An O atom (bonded to 1 In and 2 Ga at 1.81 to 2.07 Å) in amorphous In-Ga-Zn oxide (In:Ga:Zn = 2:2:1) (defect-free, quenched sample 8) was studied in LAK on r²SCAN geometries (remark: such values missed their lab check; a learned potential made the glass), where its NQCC C_Q for ¹⁷O equals 5.04 MHz.
Within r2SCAN meta-GGA, an O atom (bonded to 2 In and 1 Ga; 3.59 Å from the defect) at an O vacancy (charge 0; the missing O was bonded to 1 In and 2 Ga; nearest metals Ga at 1.6 Å, Ga at 1.7 Å, In at 2.2 Å, In at 3.3 Å and Ga at 3.5 Å) in a-In-Ga-O (cation ratio In:Ga = 1:2) (remark: such values missed their lab check; a learned potential made the glass) is found to have a NQCC C_Q for ¹⁷O of 4.92 MHz and an electric field gradient asymmetry parameter of 0.85.
Within r2SCAN meta-GGA, an O atom (bonded to 1 In, 1 Ga and 1 Zn; 2.72 Å from the defect) at an O vacancy holding two H (charge 0; as two H on metals; the missing O was bonded to 1 In, 1 Ga and 1 Zn; nearest metals Ga at 2.2 Å, Zn at 2.2 Å, In at 2.3 Å, Zn at 3.3 Å and Zn at 3.5 Å) in amorphous indium gallium zinc oxide with an atomic ratio of In:Ga:Zn = 1:3:6 (remark: such values missed their lab check; a learned potential made the glass) is found to have a NQCC C_Q for ¹⁷O of 4.05 MHz and an electric field gradient asymmetry parameter of 0.79.
Within HSE06 on r²SCAN geometries, an O atom (bonded to 4 In; to 3 In without the defect; 3.41 Å from the defect) at an O vacancy holding two H (charge +2; as one H on metal and a hydroxyl; the missing O was bonded to 3 In; nearest metals In at 2.1 Å, In at 2.1 Å, In at 2.3 Å, In at 3.4 Å and In at 3.6 Å) in amorphous In-Zn oxide (In:Zn = 5:1) (remark: such values missed their lab check; a learned potential made the glass; includes a lasting rearrangement of the glass) is found to have a NQCC C_Q for ¹⁷O of 4.74 MHz.
Within r2SCAN meta-GGA, an O atom (neighbours Ga at 1.89 Å (which has 5 O), In at 2.08 Å (6 O), In at 2.12 Å (6 O); 2.73 Å from the defect) at interstitial H (charge -1; as H on metal; nearest metals In at 1.7 Å, In at 2.4 Å, In at 3.1 Å, Zn at 3.3 Å and Zn at 3.6 Å) in amorphous indium gallium zinc oxide with an atomic ratio of In:Ga:Zn = 4:2:3 (remark: such values missed their lab check; a learned potential made the glass; usually not the lowest form at this charge) is found to have a NQCC C_Q for ¹⁷O of 3.39 MHz and an electric field gradient asymmetry parameter of 0.66.
An O atom (bonded to 1 In and 3 Zn at 1.94 to 2.11 Å) in amorphous InGaZnO4 quenched at 3 K/ps (quenched, defect-free, sample ID 7) was studied in r2SCAN meta-GGA (remark: such values missed their lab check; a learned potential made the glass), where its NQCC C_Q for ¹⁷O equals -1.86 MHz and its electric field gradient asymmetry parameter equals 0.53.
Within r2SCAN meta-GGA, an O atom (bonded to 2 In, 1 Ga and 1 Zn at 1.93 to 2.31 Å) in amorphous indium gallium zinc oxide with an atomic ratio of In:Ga:Zn = 3:1:2 (quenched, defect-free, sample ID 1) (remark: such values missed their lab check; a learned potential made the glass; the sign means little, as η is near 1) is found to have a NQCC C_Q for ¹⁷O of 4.47 MHz and an electric field gradient asymmetry parameter of 0.90.
An O atom (bonded to 1 In, 1 Ga and 2 Zn; 3.72 Å from the defect) at an O vacancy holding one H (charge +1; as H on metal; the missing O was bonded to 1 In, 2 Ga and 1 Zn; nearest metals Ga at 2.0 Å, Ga at 2.2 Å, Zn at 2.2 Å, In at 2.6 Å and Ga at 2.9 Å) in amorphous In-Ga-Zn oxide (In:Ga:Zn = 2:3:1) was studied in r2SCAN meta-GGA (remark: such values missed their lab check; a learned potential made the glass; includes a lasting rearrangement of the glass; the sign means little, as η is near 1), where its NQCC C_Q for ¹⁷O equals -2.71 MHz and its electric field gradient asymmetry parameter equals 0.91.